First-principles data

| Compound | Space group | Case | Theory | Remark | Result |
|---|---|---|---|---|---|
| Mg4Sn11Te16 | P4/mmm | (100) slab | r²SCAN+rVV10 | - | surface energy σ 0.36 J m-2 |
| Zn6Sc5N9 | R-3m | - | DFT-LDA | - | magnetization M 0.00 μB per atom |
| ordered Mg0.75Hg0.25S | P-43m | lithium substitutional on magnesium | r²SCAN, against HSE06's band edges | - | donor energy level below the bottom of the conduction band 2.10 eV; ionization energy of the deepest defect level, measured from the nearer band edge 0.88 eV; dopant acceptor level above the VBM 0.88 eV |
| Ba7Ga3 | P63mc | (10-10) slab | r²SCAN+rVV10 | - | surface energy σ 0.45 J m-2 |
| Ac4Ti3O12 | R-3 | - | r2SCAN meta-GGA | - | volume 13.0 A^3/atom |
| Cs3Li2GeAsP2 | Cm | - | rev-vdW-DF2 | - | mass density 4.13 g/cm3 |
| TbNiSiH2 | P63/mmc | - | r2SCAN meta-GGA | - | mass density 7.36 g/cm3; energy above the convex hull of competing phases 56 meV/atom; total DOS at the Fermi energy 0.26 per eV per atom |
| LaIr2Si2 | I4/mmm | - | r²SCAN+rVV10 | - | bulk elastic modulus 162 GPa |
| Mo5Ge3 | I4/mcm | (001) slab | r2SCAN meta-GGA | - | work function φ 4.32 eV |
| NaIr5Zn2Al2As | P4/nmm | - | r2SCAN meta-GGA | - | elongation of the crystal's equilibrium form 1; flatness of the Wulff polyhedron 5.84; percentage of total facet area from the dominant form in the equilibrium morphology 75 %; weighted surface energy of the Wulff shape 0.56 J m-2; formation energy of a 5 nm nanoparticle -0.327 eV per atom; sphericity of the Wulff shape 0.57 |
| Tm2V2O7 | Fd-3m | - | r²SCAN+U | 4f levels left out | calculated minimum direct band gap 0.84 eV |
| NdOsB4 | Pbam | - | r2SCAN meta-GGA | 4f moments left out | magnetization M 0.00 μB per atom |
| Pt3Hg2Bi2 | R-3m | - | r²SCAN+rVV10 | - | bulk elastic modulus 114 GPa |
| Rb4Hf3Te8 | R-3m | - | r²SCAN+rVV10 | - | magnetization M 0.00 μB per atom |
| ordered InAs0.25P0.75 | Amm2 | - | HSE06 with spin-orbit coupling | - | difference between the direct and fundamental band gaps (HSE06+SOC) 0.00 eV; HSE06 energy gap without minus with spin-orbit interaction 0.06 eV |
| IrSbS | Pca21 | carriers: holes | HSE06 with spin-orbit coupling where it matters, at 300 K | - | hole density-of-states effective mass (HSE06) 1.70 m₀ |
| MnF2 | Pca21 | - | r²SCAN+U | - | magnetization M 0.00 μB per atom |
| BaLaAlSnO6 | F-43m | (110) surface | r2SCAN meta-GGA | - | surface energy σ 1.40 J m-2 |
| Ca2Y2HfSi3O13 | P-1 | (010) slab | r²SCAN+rVV10 | - | ionization energy (IE) calculated with a semilocal XC functional 6.36 eV; electron affinity χ from a semilocal functional 0.67 eV |
| Sc3Hf4N8 | R-3m | - | r2SCAN meta-GGA | - | shear modulus 164 GPa; elastic modulus 393 GPa |
| Ga2Ge2S5 | Pna21 | - | derived from HSE06, and from the study of doping limits (r²SCAN, against HSE06's band edges) | - | energy difference between the n-type and p-type doping limits 0.84 eV |
| PtInSn | P4/mbm | - | r2SCAN meta-GGA | - | shear modulus 43 GPa; elastic modulus 114 GPa |
| Hf2Pt2SnGe | R3m | (0001) surface | r²SCAN+rVV10 | - | surface energy σ 2.01 J m-2 |
| HfC | P63/mmc | - | r2SCAN meta-GGA | - | volume 12.5 A^3/atom |
| Cu2O | Cccm | - | r²SCAN+U+rVV10 | - | magnetization M 0.00 μB per atom |
| Al2V4O9 | P-3c1 | (01-12) slab | r2SCAN meta-GGA | - | surface energy σ 1.52 J m-2 |
| Pd6HgAl | Fm-3m | - | r2SCAN meta-GGA | - | bulk elastic modulus 168 GPa |
| LiCa4GaAs2Te3 | P2/m | (102) surface | r²SCAN+rVV10 | - | surface energy σ 0.56 J m-2 |
| CuRhVO6 | P-421m | neutral oxygen-site vacancy | r2SCAN meta-GGA | - | M_tot(with vacancy) − M_tot(pristine) 0.47 Bohr magnetons |
| LiZnSnSbO6 | Pnn2 | - | r²SCAN+rVV10 | - | formation energy -1.86 eV per atom |
| Fe15In(CO3)16 | P-1 | - | r²SCAN+U | - | maximum atomic magnetic moment μ_max 3.52 Bohr magnetons; magnetization 0.04 T; ferromagnetic stabilization energy relative to the lowest competing magnetic order -5 meV per magnetic atom |
| CaC2 | R-3m | - | r²SCAN+rVV10 | - | magnetization M 0.00 μB per atom |